DFT results

RbCsCaH4 (I4mm)
functional: DFT-r2SCAN
hole effective mass (harmonic mean over directions): 1.248 m_0

Zr4TiZn (P4/mmm)
functional: DFT-PBEsol
electronic DOS in a window of about ±0.2 eV centered on the Fermi energy: 1.148 states/eV per atom
shear modulus (VRH average): 32.14 GPa
Young's modulus (Voigt–Reuss–Hill average): 87.29 GPa
elastic constant C11: 146.0 GPa
elastic constant C12: 60.29 GPa
elastic constant C13: 95.98 GPa

Sn5SSe2Te2 (R3m)
functional: HISS
remark: doubtful: this method may have relaxed the cell to another structure than the given one
computed minimum direct band gap: 0.496 eV

Hg3SbI3 (Pm)
functional: DFT-HSE06
computed E_gap: 0.86 eV